Simulation summary

nickel monoaluminide (Pm3̄m, no. 221), random distribution of V on the Al sublattice, defect site fraction 2.8/100 overall, 6% on Al sites, FM initial guess, static ions, mean over x, y and z, σ = σ_↑ + σ_↓ by r2SCAN + Kubo-Greenwood on PBEsol geometries (remark: spin mixing could raise it; this functional tends to overestimate metals' moments) => ρ_0 33.3 micro-ohm cm, specific residual resistivity of the defects ρ_0/c 12 μΩ cm per % of sites
HCOOH on acac-precovered Mo(321) (1.8 acac/nm²), 1.67 nm² cell, acac: acetylacetonate by optB88-vdW//rev-vdW-DF2 (remark: the same calculation in rev-vdW-DF2 missed its lab check on clean surfaces; the layer has a lower arrangement that the search missed; the clean surface's cell may differ in width) => shift in adsorption energy vs. the clean surface (positive if weaker) -0.02 eV
intermediate in the insertion NbF₅(g) + SiHCl(g) → Nb(SiHClF)F₄(g), S = 0, old bonds retained and new bonds formed, not on the reaction path by r2SCAN-D4//ωB97X-D3(BJ) (remark: not checked against measurements) => 298 K enthalpy referenced to the isolated reactants -92.7 kJ/mol
In-Ga-Zn oxide (amorphous, 2:3:1 metal atomic ratio), O atom (of a hydroxyl; neighbours Ga at 1.88 Å (which has 4 O), In at 2.17 Å (5 O); H at 0.983 Å; 0.98 Å from the defect) at an O vacancy holding two H (charge +2; as one H on metal and a hydroxyl; the missing O was bonded to 1 In and 2 Ga; nearest metals Ga at 1.9 Å, In at 1.9 Å, Ga at 3.1 Å, Ga at 3.2 Å and Ga at 3.6 Å) by HSE06 on r2SCAN geometries (remark: such values missed their lab check; a learned potential made the glass; includes a lasting rearrangement of the glass) => ¹⁷O quadrupole coupling constant (C_Q) 7.50 MHz, EFG tensor asymmetry 0.53